DFT results

r²SCAN+rVV10 run on Gd2BiO2(001)/In2S3(001) interface (remark: this method failed a lab check: work of separation) finished: work of separation = 2.32 J/m²